{"formula": "TiGeO4", "sg": "Cmmm, no. 65", "case": "temperature: 300, carriers: electrons, doping: 19", "xc": "DFT-r2SCAN", "AMSET electron mobility along the second-best axis at 300 K [cm²/Vs]": 84, "relative contribution of polar optical phonons to electron scattering in the pure crystal at 300 K [%]": 99, "polar optical phonon scattering rate of electrons in the pure crystal at 300 K [per ps]": 26.8, "μ_e (n = 10¹⁹ cm⁻³, 300 K, AMSET) [cm²/Vs]": 107, "electron conductivity σ_n at 300 K (10¹⁹ electrons/cm³, AMSET) [S/cm]": 172, "AMSET-calculated best-axis power factor (PF) at 300 K, maximized over electron concentration [μW/(cm K²)]": 9.2}